orthorhombic AtHfN (Pmmn); r2SCAN+rVV10; layer height h from lowest to highest nucleus 6.39 Å; relaxation strain of the exfoliated layer 0.0 %; interlayer spacing in the crystal 9.65 Å; minimum interatomic separation between neighbouring layers 4.28 Å